Calculations on the aqueous-phase reaction of H$_{3}$PO$_{4}$ with SiF(OH)$_{2}$(OSiH$_{3}$) to form SiF(OH)$_{2}$(OP(O)(OH)$_{2}$) and SiH$_{3}$(OH) (1 M undissociated species in pure water, implicit solvent only) with LC-ωPBE-D3(BJ)/SMD//B3LYP-D4 (remark: checked against only a few measurements) yield a reaction free energy at 25 °C of 16.7 kJ/mol.

With HSE06 ΔSCF on r2SCAN+rVV10 geometries, we obtain for an N atom (bonded to 2 C and Zr, and to Zn of the surface) of intact adsorbed ZrCp(NMe2)3 on clean amorphous InGaZnO$_{4}$ surface (coverage 0.86 × 10¹⁴ cm⁻²) (remark: not checked against measurements; one small patch, and a learned potential made the glass; at best metastable, as a reacted form is lower) a N 1s core-level shift relative to N bonded to 2 C and Zr in gas-phase ZrCp(NMe2)3 of 1.70 eV.

With r2SCAN on PBEsol geometries, we obtain for O atoms randomly occupying interstitial sites in tetragonal Al$_{3}$Ti (I4/mmm) (tetragonal D022, 12.0 defects for every 100 host lattice sites) an estimated relative weight of Ti states in the Fermi-level PDOS of 85 %, an estimated relative weight of Al states in the Fermi-level PDOS of 11 % and an estimated relative weight of O states in the Fermi-level PDOS of 4 %.

With rev-vdW-DF2//r2SCAN+rVV10, we obtain for the reaction GeCl4(g) → GeCl3* + Cl* (dissociative adsorption) at two neighbouring top atoms (bare Si and bare Si) on hydrogen-passivated silicon (111) surface outside the reaction site (1.15 nm² surface cell) (remark: r2SCAN+rVV10 missed its lab check on barriers) an activation energy from the adsorbed state of -0.09 eV, an E$_{TS}$ relative to separated reactants of -0.51 eV, an activation energy of the reverse reaction of 2.82 eV and an overall energy barrier (largest rise from any state to a later one) of 0.00 eV.

Calculations on an adlayer of Cp on Ni-terminated δ-Ni2Si(100) (axes b < a < c) (surface cell area 1.05 nm²) with RPBE//rev-vdW-DF2 (remark: not checked against measurements; at best metastable in rev-vdW-DF2; a forced packing, past saturation) yield a mean formation energy per adsorbate at 4.8 per nm², against CH$_{4}$(g) and H$_{2}$(g) of 7.62 eV.

With LAK + defect scattering theory, we obtain for off-center F_Al in tetragonal Al$_{3}$Zr (I4/mmm) (4e sublattice of Al, Strukturbericht D0_23) (remark: not checked against measurements) a direction-averaged residual resistivity per atomic percent in the dilute limit of 32.2 μΩ cm per at.%.

With HSEsol, we obtain for Ca incorporated on the Ga sublattice (Ca$_{Ga}$) in GaN (lowest-energy configuration for each charge state) (remark: not checked against measurements) a defect relaxation volume for q = 0 of 10.8 Å^3, a slope of the defect formation energy versus biaxial strain in the (001) plane (tensile positive) for charge state 0 of -243 meV/%, a strain derivative of the defect formation energy for uniaxial stress along [100] (tensile strain positive), charge state 0, minimum over defect orientations of -84 meV/% and a maximum ∂E$_{form}$/∂ε over orientations, uniaxial tension along [100] with lateral relaxation, charge state 0 of -80 meV/%.

Calculations on Al(N(CH3)2)(dmap) adsorbed on Al/Ni-terminated NiAl(110) (dmap: 1-dimethylamino-2-propoxide) with rev-vdW-DF2 yield a net Bader charge of the adsorbate of 0.32 e, an adsorbate-induced work function change, one adsorbate per 1.64 nm² of -1.72 eV and a maximum harmonic vibrational wavenumber of the adsorbate of 3060 cm⁻¹.

With ωB97M-V/SMD//B3LYP-D4, we obtain for the aqueous cleavage of the Si-O bond of SiF3-OSO2OH (a cluster model of SiO2 in sulfuric acid) by H3PO4 (3 further explicit waters, etchant at 1 mol/L, an alternative to the lowest path found, associative path) (remark: this method missed its lab check) a largest free energy barrier at 25 °C measured from the reactants or any preceding minimum of 40.7 kJ/mol.

With r2SCAN+rVV10, we obtain for NbF$_{5}$ adsorbate on the (101) surface of α-cristobalite SiO$_{2}$ with a single silanol coverage of 4.9 per nm² (intact molecule, surface coverage 0.61 nm^-2) (remark: this method missed its lab check; counts from the monomer, though the vapour can be largely dimers) an electronic adsorption energy ΔE$_{ads}$, exothermic negative of -1.23 eV.

Calculations on Ir incorporated on the Si sublattice (Ir$_{Si}$) in β-Si$_{3}$N$_{4}$ (total magnetic moment 1 μB for q = -4 and 0 μB for q = -5) with DD-r2SCAN (remark: an unsure charge correction; such values missed their lab check) yield an energy released on relaxing charge state -4 from the equilibrium geometry of charge state -5 to its own of 0.80 eV, a S$_{HR}$ in charge state -4, from the geometry of charge state -5 of 18, an effective harmonic phonon energy of the q = -4 potential energy curve in the -4/-5 configuration coordinate diagram of 35 meV, an energy released on relaxing charge state -5 from the equilibrium geometry of charge state -4 to its own of 0.84 eV, a S$_{HR}$ in charge state -5, from the geometry of charge state -4 of 19 and an effective harmonic phonon energy of the q = -5 potential energy curve in the -4/-5 configuration coordinate diagram of 37 meV.

Calculations on the step running along the [001] direction on the (110) facet of cubic Mo (Im$\bar{3}$m) (non-reconstructed (210) vicinal slab, 1 ML step height, 6.6 Å terrace width) with DFT-PBEsol (remark: such dipoles came out smaller than the few measured ones) yield a step-edge dipole p$_{step}$ per unit cell along the step (positive if the work function drops) of 0.277 D.

Calculations on the reaction Ge (adatom) + Si (top layer) → Ge (top layer) + Si (adatom) (an adatom's exchange into the top layer) on clean Si(001)-2x1 with its in-plane lattice constant changed by −1.5% (2.29 nm² surface cell) with r2SCAN+rVV10 (remark: not checked against measurements; a bare dimer is flat rather than buckled in some state) yield a reaction energy (negative = exothermic) of 0.29 eV.

With RPBE, we obtain for Pt incorporated on the Al sublattice (Pt$_{Al}$) in cubic RuAl (Pm$\bar{3}$m) (remark: not checked against measurements) an E$_{f}$ − E$_{f}$,min for Pt sites, Ru-rich limit bounded by zero native defect formation energy of 1.02 eV, an E$_{f}$ − E$_{f}$,min for Pt sites, Al-rich limit bounded by zero native defect formation energy of 3.10 eV and a defect formation energy relative to the lowest-energy Pt site, with chemical potentials halfway between their extremes of 2.06 eV.

With rev-vdW-DF2, we obtain for SiF3 adsorbed on Si-terminated C54-TiSi2(111) (remark: this method missed its lab check) a formation energy E$_{f}$ with respect to gaseous HF, SiH$_{4}$ and H$_{2}$ of -4.36 eV.

Calculations on rock-salt AgF (r2SCAN-relaxed structure) with PBEsol + Boltzmann transport with a constant relaxation time (remark: the same calculation in r2SCAN missed its lab check on Hall coefficients for a constant mean free path; it has a gap, or nearly one, in some functional, so may be no metal; the lattice has imaginary phonons at 295 K in one or more functionals) yield an ordinary Hall coefficient R$_{0}$ in the weak-field limit at 295 K (negative for electron-like carriers) of -55.9 ×10⁻¹⁰ m³/C.

With transition-state theory on HSE06-D3(BJ)//r2SCAN+rVV10, we obtain for the reaction Ru(tmm)(CO)3 → Ru(tmm)(CO)2* + CO (Ru(tmm)(CO)3 = tricarbonyl(trimethylenemethane)ruthenium) at a full inhibitor layer of butylphosphonic acid (bound by BuPO3H2 + OH* → PC4H10O3* + H2O; 3.4 per nm²) on amorphous TiO2 with 4.1 OH per nm² (1.46 nm² cell, gas at 10 Pa) (remark: not checked against measurements; one patch of a glass that a learned potential made; with estimated vibrations) a log10 of the site-normalized net reaction rate in s⁻¹ at 150 °C, with competing channels neglected of -21.8, a log10 of the site-normalized net reaction rate in s⁻¹ at 250 °C, with competing channels neglected of -17.8 and a log10 of the site-normalized net reaction rate in s⁻¹ at 350 °C, with competing channels neglected of -15.1.

Calculations on an O atom (neighbours Ga at 1.84 Å (which has 4 O), Ga at 1.89 Å (3 O), Ga at 2.13 Å (4 O); 2.36 Å from the defect) at an O vacancy holding one H (charge 0; as H on metal; the missing O was bonded to 3 Ga; nearest metals Ga at 1.6 Å, Ga at 1.9 Å, Ga at 2.3 Å, Ga at 3.4 Å and Ga at 3.6 Å) in amorphous In-Ga-O with In:Ga = 1:5 with DFT-r2SCAN (remark: a learned potential made the glass; this form is never the stable one in HSE06) yield a s-orbital spin population in the atom's PAW sphere of 0.005 electrons and a p component of the local spin magnetization in the PAW sphere of 0.057 electrons.

Calculations on ZnO (hexagonal, P63mc) with 6.25% B occupancy on the Zn site (2.6×10²¹ cm⁻³) (neutral dopants arranged periodically, fixed undoped r2SCAN cell, without spin-orbit interaction) with LAK on r2SCAN geometries (remark: the same calculation in HSE06 missed its lab check) yield a Burstein–Moss shift ΔE$_{BM}$ (undoped host, rigid bands, same electron concentration) of 1.965 eV, an optical effective mass m*$_{opt}$ from rigidly filling the undoped host's conduction band with as many electrons of 0.579 m0 and a ħω_p (unscreened, undoped host in the RBA, equal electron density) of 2.51 eV.

Calculations on the gas-phase reaction Li(Me-amd) + H2O → Li(OH) + HMe-amd (Me-amd: N,N'-dimethylacetamidinato) with transition-state theory on CCSD(T)//PBE0-D3(BJ) (remark: not checked against measurements; the saddle lies below the separated products; the reactants first form a complex; the barrier from the reactants' complex may be much higher) yield a log10 of the pseudo-first-order rate constant in s⁻¹ at 100 Pa of co-reactant and 200 °C of 3.2, a log10 of the pseudo-first-order rate constant in s⁻¹ at 100 Pa of co-reactant and 300 °C of 3.9 and a log10 of the pseudo-first-order rate constant in s⁻¹ at 100 Pa of co-reactant and 400 °C of 4.4.

With ωB97X-D3(BJ) (ωB97X-V for some structures), we obtain for the gas-phase reaction MoOF4 + Si(OH)(OSiH3)3 → Mo(OSi(OSiH3)3)(OH)F4 (second reactant: a molecular model of a lone silanol; surface modeled: silica) a ΔS‡ (298 K, 1 bar, singlet path, vs. separated reactants) of -194.8 J/(mol K) and a zero-point vibrational energy contribution to the enthalpy of activation from separated reactants along the singlet path of -5.7 kJ/mol.

With CCSD(T)//PBE0-D3(BJ), we obtain for the gas-phase reaction Ti(NMe2)4 + HF → TiF(NMe2)3 + HNMe2 (remark: not checked against measurements) a ΔH_298K for the reaction of -99.1 kJ/mol.

With PBEsol ΔSCF on r2SCAN+rVV10 geometries, we obtain for a C atom (in C5H7O2; bonded to H and 2 C) of reacted acetylacetone (enol) (split into C5H7O2 (on Hf) and H (on O)) on bare m-HfO$_{2}$(001) surface (coverage 0.95 × 10¹⁴ cm⁻²) (remark: not checked against measurements; the surface is metastable, as it has a lower form; other products may be lower) a ΔE$_{B}$(C 1s) relative to gas-phase acacH (C bonded to H and 2 C) of 0.33 eV.

Calculations on the gas-phase ligand exchange TaCl5 + SiH(CH3)3 → TaHCl4 + SiCl(CH3)3 with transition-state theory with Eckart tunneling on ωB97M-V//ωB97X-D3(BJ) (remark: not checked against measurements) yield a log10 of the fraction of collisions leading to reaction at 100 °C (high-pressure limit) of -11.9, a log10 of the fraction of collisions leading to reaction at 200 °C (high-pressure limit) of -10.5, a log10 of the fraction of collisions leading to reaction at 300 °C (high-pressure limit) of -9.6 and a log10 of the fraction of collisions leading to reaction at 400 °C (high-pressure limit) of -9.0.

Calculations on the gas-phase dissociative ionization e⁻ + Ir(CO)(CNMe) → Ir(CNMe)⁺ + CO + 2 e⁻ (CNMe: methyl isocyanide) with CCSD(T)//ωB97X-D3(BJ) (remark: not checked against measurements) yield a thermodynamic threshold energy at 0 K of 9.64 eV.

Calculations on Al(CH$_{3}$)$_{2}$ClF(a) → Al(CH$_{3}$)ClF(a) + CH$_{3}$(a), IrAl(110), Al/Ir termination with harmonic transition-state theory on optB88-vdW//rev-vdW-DF2 (remark: the same calculation in rev-vdW-DF2 missed its lab check on barriers; the saddle has no imaginary mode on a rigid slab; the barrier may be too low, as DFT didn't follow the whole path) yield a log₁₀ of the forward rate constant k$_{f}$ (s⁻¹) at 200 °C of 12.7, a log₁₀ of the forward rate constant k$_{f}$ (s⁻¹) at 300 °C of 12.6, a log₁₀ of the forward rate constant k$_{f}$ (s⁻¹) at 400 °C of 12.6 and a common logarithm of the rate constant of the back reaction in s⁻¹ per site, at 300 °C and unit coverages of 4.4.

Calculations on the aqueous ligand substitution [TaF$_{2}$(OH)$_{3}$(H$_{2}$O)] + HF → [TaF$_{3}$(OH)$_{2}$(H$_{2}$O)] + H$_{2}$O with ωB97M-V/SMD//B3LYP-D4 with 12 explicit outer waters (remark: not checked against measurements, and ωB97M-V/SMD's mean absolute error on binding constants is 1.8 log units) yield a log K at 25 °C of 3.7 and a standard free energy of reaction (ΔG°_r, 25 °C) of -20.9 kJ/mol.

Calculations on gas-phase ligand exchange between SnCl$_{4}$ and SiH$_{2}$Cl$_{2}$ to form SnHCl$_{3}$ and SiHCl$_{3}$ with PW6B95-D3(BJ)//ωB97X-D3(BJ) (remark: not checked against measurements) yield a 298 K reaction enthalpy of -24.1 kJ/mol.

Calculations on an O atom (bonded to 2 Ga and 1 Zn; 2.91 Å from the defect) at an O vacancy holding one H (charge -1; as H on metal; the missing O was bonded to 1 Ga and 3 Zn; nearest metals Zn at 1.7 Å, Zn at 1.8 Å, Zn at 2.3 Å, Ga at 2.8 Å and In at 3.5 Å) in amorphous InGaZnO_x (In/Ga/Zn molar ratio 1/2/1) with HSE06 on r2SCAN geometries (remark: such values missed their lab check; a learned potential made the glass; metals trap two of the electrons, and in HSE06 such forms are almost never as stable as charge +1) yield a ¹⁷O C_Q of 5.38 MHz.

Calculations on an added Mo atom in a-Nb$_{2}$O$_{5}$ (charge state q = +6, arithmetic mean over cells) with HSE06 on r2SCAN geometries (remark: not checked against measurements; a learned potential made the glass; a saddle is unconfirmed; a lower path may be missing) yield a barrier for 10 Å migration out of its deepest site of 4.59 eV.

Calculations on a H interstitial next to C incorporated on the O sublattice (H$_{i}$–C$_{O}$) in monoclinic ZrO$_{2}$ (P2$_{1}$/c) (charge 0, spin 1/2, on the O site with 3 Zr at a mean 2.09 Å, about C1 symmetry, nucleus: O with 4 Zr at 2.16 to 2.27 Å, 2.88 Å from the atom with the most spin) with DFT-HSE06 (remark: this charge is never the stable one) yield a ¹⁷O principal hyperfine coupling constant (smallest in magnitude) of -7.70 MHz, a ¹⁷O A-tensor eigenvalue of intermediate magnitude of -7.71 MHz, a ¹⁷O principal hyperfine coupling constant (largest in magnitude) of -20.4 MHz and a core-polarisation term of the isotropic ¹⁷O HFCC of 3.21 MHz.

Calculations on a tetragonal BaTiO$_{3}$(001) film (space group P4mm) between two short-circuited RuO$_{2}$-terminated SrRuO$_{3}$(001) electrodes (17 cation planes thick, ending in BaO, cubic perovskite SrRuO3 strained to fit the film, abrupt single-domain model, with La in place of all the outermost cations at its top interface, polarized away from the top interface, at the interface that the polarization points toward) with r2SCAN+rVV10 (remark: not checked against measurements) yield a surface density of contacts between the film's Ba and the electrode's Ru of 25.4 per nm², a minimum distance between Ba in the film and Ru in the electrode of 3.41 Å, an avg. contact length, film Ba to electrode Ru of 3.41 Å, a surface density of contacts between the film's Ba and the electrode's Sr of 6.4 per nm², a minimum distance between Ba in the film and Sr in the electrode of 3.91 Å and an avg. contact length, film Ba to electrode Sr of 3.91 Å.